First-principles data

GGA-PBE gives RhNiCu (space group Imm2) a magnetization M of 0.45 μB per atom.
GGA-PBEsol predicts that ordered NiGe0.5Si0.5 (space group P21) has an electronic DOS in a window of about ±0.4 eV centered on the Fermi energy of 0.443 states/eV per atom.
GGA-PBEsol predicts that La2AlGaO6 (space group P4/mmm) (2 + 2 superlattice) has a mean atomic volume of 11.1 Å³/atom.
r2SCAN+rVV10 predicts that WSTe (space group R3m) has a calculated band gap of 0.61 eV.
GGA-PBE predicts that CoNiGe4 (space group P4/mmm) has a density of 7.306 g/cm^3, an average nearest-neighbor distance ⟨d_NN⟩ of 2.462 angstrom, a unit-cell edge length a of 4.038 angstrom, a c-axis length of 5.688 angstrom and a mean nearest-neighbour (NN) distance of germanium for a coordination number of 10 of 2.699 angstrom.
Experiment gives GaP (F-43m) a Knoop hardness of 950 kgf/mm² (25 g load, orientation-dependent), a longitudinal speed of sound of 6.3 km/s, a transverse speed of sound of 3.75 km/s and a Debye temperature of 460 K (zincblende, 300 K). GGA-PBE gives cubic gallium(III) phosphide a Vickers hardness predicted by an empirical model of 7.730 GPa, a v_L (polycrystal) of 6.008 km s⁻¹, a transverse elastic wave velocity in the polycrystal of 3.572 km s⁻¹ and a Debye temperature from elastic wave velocities of 427.9 K.
RPBE predicts that FeMnB2 (space group Pmn21) (remark: doubtful: it includes the strain energy of another functional's geometry) has an E_form of -0.40 eV atom⁻¹.
PBE+D3(BJ) gives a two-dimensional crystal of WSSe (two layers, parallel, S over a hollow) (remark: doubtful) an electron affinity χ of 3.28 eV.
GGA-PBEsol predicts that InAl2As2Bi (space group P3m1) has a mean atomic volume of 27.2 Å³/atom.
r²SCAN gives A15 Mo3Al (space group Pm-3n) an electronic DOS in a window of about ±0.4 eV centered on the Fermi energy of 0.408 states/eV per atom.
PET-OMat-S (machine-learned potential) gives In2MnNi (space group P4/mmm) a stiffness matrix element C44 of 52.26 GPa, a max. Γ phonon freq. (computed cell) of 190.9 cm^-1, a VRH Poisson's ratio of 0.303, a v_L (polycrystal) of 3.755 km s⁻¹, a transverse elastic wave velocity in the polycrystal of 1.998 km s⁻¹ and a Debye temperature from elastic wave velocities of 260.6 K.
r²SCAN gives NbMo3 (space group R-3m) a mean atomic volume of 16.2 Å³/atom.
GGA-PBEsol predicts that Ta2NbN3 (space group P-62m) has a unit-cell edge length a of 5.071 angstrom, a c-axis length of 2.866 angstrom, a density of 12.93 g/cm^3, an average nearest-neighbor distance ⟨d_NN⟩ of 2.212 angstrom and a mean nearest-neighbour (NN) distance of nitrogen for a coordination number of 6 of 2.216 angstrom.
SCAN predicts that a sheet of WSeTe (remark: doubtful: it includes the strain energy of another functional's geometry) has an E_form of -0.21 eV atom⁻¹.
PET-MAD-S 1.6+D3(BJ) (machine-learned potential) predicts that a two-dimensional crystal of BiSbS3 (two layers, parallel, S over S) has a binding energy per unit area between the two layers of 0.169 J m⁻².
GGA-PBEsol predicts that Ag3Au3InSn (space group P-6m2) (1 + 1 superlattice) (remark: doubtful: the average over energy may be far from the value at the Fermi level itself, and can even change the other way) has an electronic DOS in a window of about ±0.4 eV centered on the Fermi energy of 0.298 states/eV per atom.
Experiment gives MoB4 (hexagonal) a density of 6.18 g/cm³ (theoretical density from lattice). GGA-PBEsol predicts that MoB4 (space group Immm) has a density of 5.517 g/cm^3, an average nearest-neighbor distance ⟨d_NN⟩ of 1.859 angstrom, a unit-cell edge length a of 2.941 angstrom, a b of 4.950 angstrom, a c-axis length of 5.756 angstrom and a mean nearest-neighbour (NN) distance of molybdenum for a coordination number of 12 of 2.270 angstrom.
RPBE gives a sheet of Pt2STe (two layers, turned 180°, S over Te) an electronic DOS in a window of about ±0.2 eV centered on the Fermi energy of 0.473 states/eV per atom.
optB88-vdW gives HfZrS2TeSe (space group P3m1) (4 + 4 superlattice) an electronic DOS in a window of about ±0.4 eV centered on the Fermi energy of 0.171 states/eV per atom.
GGA-PBEsol gives PdRh (space group P-3m1) (3 + 3 superlattice) an electronic DOS in a window of about ±0.4 eV centered on the Fermi energy of 1.493 states/eV per atom, a Drude ħω_p (rms average over x, y and z) of 6.926 eV, a Drude plasma frequency for light polarized in the basal plane of 7.359 eV, a Drude plasma frequency for light polarized along c of 5.966 eV, an orientationally averaged ρλ figure of merit of 5.026 10⁻¹⁶ Ω m² and a bulk resistivity × MFP, basal plane of 4.340 10⁻¹⁶ Ω m².
revPBE+D3(BJ) predicts that a two-dimensional crystal of gallium(II) selenide (GaSe) (two layers, turned 180°, Se over Ga) has an IP of 5.36 eV.
GGA-PBE predicts that PbSnSeTe (space group P4/mmm) (remark: doubtful: it includes the strain energy of another functional's geometry) has an E_form of -0.35 eV atom⁻¹.
LDA gives a two-dimensional crystal of Ta2SiS2 (two layers, turned 180°, S over S) an electronic DOS in a window of about ±0.2 eV centered on the Fermi energy of 0.366 states/eV per atom.
r²SCAN gives Y2Ag2MgSn (space group P3m1) (2 + 2 superlattice) a calculated band gap of 0.00 eV.
LDA gives a two-dimensional crystal of TaSTe (two layers, parallel, S over Ta) (remark: doubtful) an E_vac − E_F of 4.34 eV.
PW91 gives Cu2ZnSnSe2S2 (space group C2) (1 + 1 superlattice) a mean atomic volume of 22.3 Å³/atom.
GLLB-SC gives ordered Si0.5Ge0.5O2 (space group Pmma) (2 + 2 superlattice) (remark: doubtful) a hole conductivity effective mass (directional harmonic mean) of 2.246 m_e.
GGA-PBEsol predicts that InGa3As2P2 (space group Pm) (2 + 2 superlattice) has a mean nearest-neighbour (NN) distance of arsenic for a coordination number of 4 of 2.473 angstrom and a mean nearest-neighbour (NN) distance of phosphorus for a coordination number of 4 of 2.429 angstrom.
PBE+D3 gives a two-dimensional crystal of indium(II) sulfide (InS) (two layers, parallel, S over In) an IP of 6.09 eV.
rev-vdW-DF2 gives a two-dimensional crystal of ferrous bromide (FeBr2) (two layers, parallel, Br over Br) an E_vac − E_F of 5.41 eV.
B3LYP+D3(BJ)-ATM gives gadolinium scandium oxide (GdScO3) (space group P3m1) (3 + 3 superlattice) a maximum spin magnetic moment on a single atom of 6.818 μ_B.
vdW-DF-cx gives a sheet of TiSSe (two layers, turned 180°, Se over S) an electronic DOS in a window of about ±0.2 eV centered on the Fermi energy of 0.240 states/eV per atom and a binding energy per unit area between the two layers of 0.266 J m⁻².